Calculated properties

## SnGeO3 (R-3, #148)
r2SCAN+rVV10 results
modulus of rigidity (G): 34 GPa
Young's modulus E: 83 GPa

## HfGa2 (I41/amd)
DFT-r2SCAN results
modulus of rigidity (G): 72 GPa
Young's modulus E: 178 GPa

## defect chalcopyrite CdGa2Se4 (I-4)
r2SCAN+rVV10 results
modulus of rigidity (G): 21 GPa
Young's modulus E: 55 GPa

## Nd3Pd5Sn5 (C2/m, #12)
DFT-r2SCAN results
modulus of rigidity (G): 36 GPa
Young's modulus E: 96 GPa

## Na2NiO2 (Cmc21, #36)
r2SCAN+U results
modulus of rigidity (G): 32 GPa
Young's modulus E: 84 GPa

## Pd8Ga2P (C2/m)
DFT-r2SCAN results
modulus of rigidity (G): 42 GPa
Young's modulus E: 115 GPa

## ZnIn2SnO6 (R3, #146)
DFT-r2SCAN results
modulus of rigidity (G): 62 GPa
Young's modulus E: 166 GPa

## Mn2Fe(PO4)3 (Pm, #6)
r2SCAN+U results
modulus of rigidity (G): 42 GPa
Young's modulus E: 102 GPa